Computed values

We ran PET-MAD (a learned potential, grain ang: 16, relaxed ang: 11) on a Σ5(310) grain boundary in Mo with S in hole 1 and C for its tight atom and found that its segregation energy normalized by the number of defects is -1.56 eV, its grain boundary energy (GBE) is -1.55 J/m2 and its grain boundary excess volume is 1.36 angstrom.